WC predicts that In5AlP6 [P-31m, trigonal] (remark: doubtful: it includes the strain energy of another functional's geometry) has an energy of mixing from AlP and InP in the P63/mmc structure of 28.70 meV/atom.